DFT results

At the G0W0@r2SCAN level, ScAlN2 (Pmc21) shows a computed smallest vertical QP gap minus fundamental QP gap (G₀W₀ without e–h interaction) of 0.08 eV. According to r²SCAN, Sc3ZrO (No. 160) has a ΔH_f of -1.22 eV atom⁻¹. According to r²SCAN, Cs2MnFe(CN)6 (cesium manganese ferrocyanide) (No. 225) has an attenuation length at a wavelength of 30.4 nm from time-dependent DFT of 32.5 nm, an attenuation length at a wavelength of 58.4 nm from time-dependent DFT of 13.7 nm, a reflectivity at 30.4 nm (TDDFT) of 0.40 % and a reflectivity at 58.4 nm (TDDFT) of 5.7 %. At the r²SCAN level, the (201) surface of RuSn (P213) shows a work function of 4.62 eV. According to r²SCAN, Rh5InAl4 (No. 123) has a shear modulus G of 103 GPa and an elastic modulus of 264 GPa. At the r2SCAN+rVV10 level, a BiPtSe(100) slab (No. 198) shows a surface energy σ of 0.66 J m-2. At the r²SCAN level, alpha-niobium oxyphosphate shows an electronic dielectric constant of 3.81, a lowest Γ-point optical vibrational wavenumber of 69 cm⁻¹ and a max. Gamma-point phonon frequency (incl. LO/TO splitting) of 1227 cm⁻¹. At the r²SCAN level, AlGeP (No. 160) shows a net spin moment of 0.00 Bohr magnetons per atom. According to r²SCAN, ZrGe2O6 (P-31m) has a r2SCAN-BTE κ_l ∥ a at 300 K of 17.77 W/m·K, a lattice thermal conductivity along the b axis at 300 K (BTE, r2SCAN) of 17.77 W/m·K, a κ_L,c(300 K) from DFT (r2SCAN) + phonon BTE of 15.95 W/m·K, a phonon MFP at 50% of cumulative κ_L at 300 K from the Boltzmann transport equation with r2SCAN of 54.2 nm, a κ_L (avg., isotopically pure, 300 K, r2SCAN-BTE) of 17.59 W/m·K and a τ_4ph⁻¹/τ_tot⁻¹ for heat-carrying modes (r2SCAN-BTE, T = 300 K) of 2.3 %. According to phonons at Γ and the response to a field (r2SCAN+rVV10), cubic aluminum antimonide has a static dielectric constant used in AMSET of 11.4 and an effective PO phonon energy ħω_PO of 42 meV. At the G0W0@r2SCAN (with r2SCAN's spin-orbit coupling added) level, LiGaO2 (lithium gallate) (No. 33) shows a computed G0W0+SOC direct band gap of 6.20 eV and a computed difference between the direct and fundamental band gaps (G0W0+SOC) of 0.00 eV. At the r2SCAN+U+rVV10 level, TlMn2Cl6 (No. 162) (remark: without scattering by electrons or spins; metallic, and in good metals electrons carry most of the heat; the lattice part leaves out scattering by electrons, so may be too high) shows a lattice thermal conductivity along the a axis at 300 K from the Boltzmann transport equation with r2SCAN+U of 0.99 W/m·K, a lattice thermal conductivity along the b axis at 300 K (BTE, r2SCAN+U) of 0.99 W/m·K, a κ_L along c at 300 K (r2SCAN+U, phonon BTE) of 0.71 W/m·K, an orientation-averaged κ_ph at 300 K with all elements monoisotopic (Boltzmann transport, r2SCAN with a Hubbard U correction) of 0.90 W/m·K and a lattice thermal conductivity along the most conductive direction at 300 K (BTE, r2SCAN+U) of 0.99 W/m·K. At the Boltzmann equation in the hybrid HSE06 level, Ca2Si5N8 (No. 9) shows a κ_C/(κ_P + κ_C) at 300 K (phonon BTE, HSE06) of 11.61 %, a lattice thermal conductivity anisotropy ratio κ_max/κ_min at 300 K (BTE, HSE06) of 1.63, a phonon thermal conductivity κ_ph in the direction where it is lowest, from the Boltzmann equation with HSE06 at 300 K of 4.40 W/m·K, an avg. phonon linewidth/frequency (300 K, BTE, HSE06) of 1.32 % and a κ_l,avg (HSE06, T = 300 K) of 6.05 W/m·K. According to r2SCAN with independent particles and HSE06's gap, where absorption reaches 1 per μm, CaY2Ge4O12 (Cmme) has an absorption onset (α = 1 μm⁻¹) of 5.41 eV. At the r²SCAN level, ZrNbN2 (No. 123) shows a net spin moment of 0.00 Bohr magnetons per atom. According to HSE, beta-lanthanum scandium borate has a phonon thermal conductivity along a at 300 K from the BTE with HSE06 force constants of 3.47 W/m·K, a lattice thermal conductivity along the b axis at 300 K from the Boltzmann transport equation with HSE06 of 3.47 W/m·K, a lattice thermal cond. κ_latt ∥ c (T = 300 K, HSE06, Boltzmann eq.) of 3.49 W/m·K, a phonon mean-free-path at a normalised accumulated thermal conductivity of 0.5 at 300 K (Peierls–Boltzmann equation, HSE06) of 7.3 nm, an isotopically pure mean κ_L at 300 K (HSE06, BTE) of 3.53 W/m·K and a fractional four-phonon scattering rate Γ_4/Γ_tot of heat-carrying phonons at 300 K from the HSE06 Boltzmann transport equation (BTE) of 23.0 %. In the lab, LaSc3(BO3)4 (monoclinic, C2/c) shows a thermal conductivity of 3.2 W/(m K) (single crystal, 300 K, undoped). In the lab, LaSc3(BO3)4 (phase not stated) shows a thermal conductivity of 3.52 W/(m K) (undoped host). At the HSE level, AgZn2BO4 (No. 121) shows a computed minimum direct band gap of 3.10 eV and a bandgap calculated with spin–orbit coupling (SOC) of 2.08 eV. At the the Boltzmann equation for a metal (on r2SCAN's electron-phonon coupling, with PBEsol's spin-orbit correction) level, rock-salt hafnium nitride (spin-orbit: if heavy) shows a ρ_ph(300 K) from r2SCAN with any SOC correction of 16.33 μΩ·cm, a smallest principal value of the phonon-limited resistivity tensor at 300 K of 16.33 μΩ·cm, a ratio of the resistivity along the least conductive direction to that along the most conductive of 1.00, an electron mean free path λ at 300 K (r2SCAN, with any SOC correction) of 4.3 nm, a τ_Drude (300 K, r2SCAN, SOC-corrected where applicable) of 3.6 fs and a r2SCAN resistivity of a square wire of width 8 nm at 300 K, including any spin-orbit correction of 22.7 μΩ·cm. According to r²SCAN, the (212) surface of TiGaAl2 (P4/mmm) has a surface energy σ of 1.20 J m-2. At the r²SCAN level, a SrZn5(10-10) slab (No. 191) shows a work function of 2.57 eV. According to r²SCAN, orthorhombic lanthanum scandate has a K_0 of 167 GPa. According to r²SCAN, a Sc2Fe3Si(10-10) slab (No. 194) has a work function of 3.69 eV. At the r²SCAN level, chalcopyrite cadmium tin phosphide shows a r2SCAN-BTE κ_l ∥ a at 300 K of 16.92 W/m·K, a lattice thermal conductivity along the b axis at 300 K (BTE, r2SCAN) of 16.92 W/m·K, a κ_L,c(300 K) from DFT (r2SCAN) + phonon BTE of 17.47 W/m·K, a phonon MFP at 50% of cumulative κ_L at 300 K from the Boltzmann transport equation with r2SCAN of 329.5 nm, a κ_L (avg., isotopically pure, 300 K, r2SCAN-BTE) of 17.85 W/m·K and a τ_4ph⁻¹/τ_tot⁻¹ for heat-carrying modes (r2SCAN-BTE, T = 300 K) of 17.0 %. Experimentally, CdSnP2 (I-42d) has a thermal conductivity of 14 W/(m K) (chalcopyrite, 300 K). At the r2SCAN's bands fitted to HSE06's (with spin-orbit coupling) level, zinc-blende GaSb (F-43m) shows an input bandgap (HSE06+SOC) of 0.66 eV.